Within r2SCAN, Rh6IrPt (space group P4/mmm) is found to have a unscreened plasma energy of free electrons of 7.88 eV, a least unscreened plasma energy over polarisations of 7.19 eV, a lowest plasmon of 8.96 eV, a plasmonic quality −ε1/ε2 at 633 nm of 1.1, a sunlight absorbed by an opaque piece of 17 % and a daylight through a 10 nm film of 10 %.

Within r2SCAN, MnRhCuAu (space group I-4m2) is found to have a sizes of spin moments (with spin-orbit coupling, Mn) of 4.00 μB.